Computed values

* SnGeSi2O8 [C2/m, no. 12]: DFT (PBEsol) hole mass (harmonic mean over directions) 1.309 m_e, shear modulus (Hill average) 145.5 GPa, Young's modulus (Hill average) 365.7 GPa, Poisson's ratio (Hill average) 0.257, longitudinal speed of sound in a polycrystal 8.897 km/s
* Cu4LiNaK2Se4 [C2/m, no. 12]: DFT (PBEsol) (remark: doubtful: the gap is so narrow that the bands may be inverted) hole mass (harmonic mean over directions) 0.097 m_e
* In2Bi2SrO7 [R32, no. 155]: MS-PBEl hole mass (harmonic mean over directions) 2.826 m_e
* TaNaCs2Te4 [I-42m, no. 121]: DFT (PBEsol) hole mass (harmonic mean over directions) 0.746 m_e, shear modulus (Hill average) 4.95 GPa, Young's modulus (Hill average) 13.21 GPa, elastic constant C11 29.75 GPa, elastic constant C12 6.44 GPa, elastic constant C13 4.80 GPa
* BaLaAgS3 [Cmcm]: PBEsol+D3(BJ) hole mass (harmonic mean over directions) 0.557 m_e
* Ge2SO3 [P21, no. 4]: DFT-LDA hole mass (harmonic mean over directions) 2.529 m_e, energy of mixing from GeO2 and GeS2 in the P41212 structure 40.55 meV/atom
* Sn2BaS3 [I4/mmm, no. 139]: DFT (PBEsol) (remark: doubtful: the gap is so narrow that the bands may be inverted) hole mass (harmonic mean over directions) 0.089 m_e
* SnCdCs2I6 [Fm-3m, no. 225]: DFT (PBEsol) hole mass (harmonic mean over directions) 0.395 m_e, shear modulus (Hill average) 8.69 GPa, Young's modulus (Hill average) 22.85 GPa, elastic constant C11 39.15 GPa, elastic constant C12 11.22 GPa
* ZnCdMg2Te4 [P3m1, no. 156]: PBEsol+U hole mass (harmonic mean over directions) 0.311 m_e
* ZrOHI [R-3m, no. 166]: rVV10 hole mass (harmonic mean over directions) 0.547 m_e, shear modulus (Hill average) 25.87 GPa, Young's modulus (Hill average) 66.80 GPa, elastic constant C11 155.4 GPa, elastic constant C12 50.34 GPa
* In2SrBa2As3P [Cm, no. 8]: r2SCAN meta-GGA hole mass (harmonic mean over directions) 0.573 m_e, highest zone-centre vibration of the computed cell 245.8 cm⁻¹, energy of mixing from Ba2SrIn2As4 and Ba2SrIn2P4 in the C2/m structure 5.711 meV/atom
* LuTlSSe [P-6m2]: r2SCAN+rVV10 hole mass (harmonic mean over directions) 0.305 m_e
* Al2GaB2P5 [Imm2, no. 44]: BEEF-vdW hole mass (harmonic mean over directions) 0.365 m_e
* Hg2Cd2BeSe5 [I-4m2, no. 119]: AK13 hole mass (harmonic mean over directions) 0.351 m_e
* Cd2PbS2Se [Cmc21, no. 36]: DFT-LDA hole mass (harmonic mean over directions) 1.029 m_e
* BaAlBSnO6 [R3, no. 146]: r2SCAN meta-GGA (remark: doubtful) hole mass (harmonic mean over directions) 3.509 m_e
* CaBa3Se4 [Pm-3m, no. 221]: DFT (PBEsol) hole mass (harmonic mean over directions) 0.429 m_e, shear modulus (Hill average) 24.24 GPa, Young's modulus (Hill average) 61.06 GPa, highest zone-centre vibration of the computed cell 138.3 cm⁻¹, energy of mixing from BaSe and CaSe in the Fm-3m structure 67.57 meV/atom, Poisson's ratio (Hill average) 0.259
* Hg2AgAlS4 [I-42m]: DFT (PBEsol) (remark: doubtful) hole mass (harmonic mean over directions) 1.521 m_e
* PbCd3S3Te [P3m1, no. 156]: optB88-vdW hole mass (harmonic mean over directions) 0.323 m_e
* HgAu2SiS3Te [Cm, no. 8]: r2SCAN meta-GGA hole mass (harmonic mean over directions) 0.465 m_e
* Ca4CsP2As [P4/mmm, no. 123]: MGGAC hole mass (harmonic mean over directions) 0.668 m_e
* CaSnO2 [Pmmn]: WC hole mass (harmonic mean over directions) 0.819 m_e
* ZrHgF6 [R-3, no. 148]: DFT (PBEsol) (remark: doubtful) hole mass (harmonic mean over directions) 1.120 m_e
* HgSrKAs [F-43m, no. 216]: HLE16 hole mass (harmonic mean over directions) 0.395 m_e
* Cu2ScYO2Te2 [P4mm, no. 99]: DFT (PBEsol) (remark: doubtful) hole mass (harmonic mean over directions) 0.427 m_e
* Sr3STe2 [P-3m1, no. 164]: r2SCAN meta-GGA hole mass (harmonic mean over directions) 0.441 m_e, shear modulus (Hill average) 25.35 GPa, Young's modulus (Hill average) 62.63 GPa, elastic constant C11 70.18 GPa, elastic constant C12 21.28 GPa
* Mg2Cd2Zn2Te5S [C2]: DFT (PBEsol) hole mass (harmonic mean over directions) 0.264 m_e, shear modulus (Hill average) 15.98 GPa, Young's modulus (Hill average) 42.85 GPa, Poisson's ratio (Hill average) 0.341, longitudinal speed of sound in a polycrystal 3.642 km/s
* In3TlK2Br6 [C2, no. 5]: r2SCAN meta-GGA (remark: doubtful) hole mass (harmonic mean over directions) 0.636 m_e
* ZnGaAlS2O2 [C2]: DFT (PBEsol) hole mass (harmonic mean over directions) 0.645 m_e, shear modulus (Hill average) 33.49 GPa, Young's modulus (Hill average) 86.38 GPa, highest zone-centre vibration of the computed cell 686.2 cm⁻¹, energy of mixing from ZnGaAlS4 and ZnGaAlO4 in the I-4 structure 67.02 meV/atom, Poisson's ratio (Hill average) 0.289
* Ca2AlBiO6 [R3]: PBEsol+D3 (remark: doubtful) hole mass (harmonic mean over directions) 3.235 m_e
* AlIn3Sc3N7 [R3m, no. 160]: r2SCAN meta-GGA hole mass (harmonic mean over directions) 0.549 m_e
* KCs3H4 [Cmmm, no. 65]: DFT-LDA (remark: doubtful) hole mass (harmonic mean over directions) 0.554 m_e